Calculated properties

We ran binary-encounter-Bethe (BEB) theory on G0W0 levels//ωB97X-D3(BJ) on gaseous Ta(SiH3)F4 (name: tetrafluoro(silyl)tantalum) (remark: not checked against measurements) and found that its total electron-impact ionization cross section at 12 eV is 0.171 Å², its total electron-impact ionization cross section at 15 eV is 0.903 Å², its total electron-impact ionization cross section at 20 eV is 3.38 Å², its total electron-impact ionization cross section at 30 eV is 7.60 Å², its total electron-impact ionization cross section at 50 eV is 11.3 Å² and its total electron-impact ionization cross section at 70 eV is 12.5 Å². When gaseous IrO2(OH) (name: hydroxodioxoiridium) is calculated with binary-encounter-Bethe (BEB) theory on G0W0 levels//ωB97X-D3(BJ) (remark: not checked against measurements), the total electron-impact ionization cross section at 12 eV is 0.163 Å², the total electron-impact ionization cross section at 15 eV is 0.947 Å², the total electron-impact ionization cross section at 20 eV is 2.95 Å², the total electron-impact ionization cross section at 30 eV is 6.04 Å², the total electron-impact ionization cross section at 50 eV is 8.96 Å² and the total electron-impact ionization cross section at 70 eV is 9.91 Å². We ran binary-encounter-Bethe (BEB) theory on G0W0 levels//ωB97X-D3(BJ) on gaseous CFBr2I (name: dibromofluoroiodomethane) (remark: not checked against measurements) and found that its total electron-impact ionization cross section at 12 eV is 0.974 Å², its total electron-impact ionization cross section at 15 eV is 3.55 Å², its total electron-impact ionization cross section at 20 eV is 7.29 Å², its total electron-impact ionization cross section at 30 eV is 12.1 Å², its total electron-impact ionization cross section at 50 eV is 15.6 Å² and its total electron-impact ionization cross section at 70 eV is 16.0 Å². When gaseous AsCl2(OiPr) (name: dichloro(isopropoxy)arsine) is calculated with binary-encounter-Bethe (BEB) theory on G0W0 levels//ωB97X-D3(BJ) (remark: not checked against measurements), the total electron-impact ionization cross section at 12 eV is 0.334 Å², the total electron-impact ionization cross section at 15 eV is 2.56 Å², the total electron-impact ionization cross section at 20 eV is 7.32 Å², the total electron-impact ionization cross section at 30 eV is 14.1 Å², the total electron-impact ionization cross section at 50 eV is 19.6 Å² and the total electron-impact ionization cross section at 70 eV is 20.6 Å².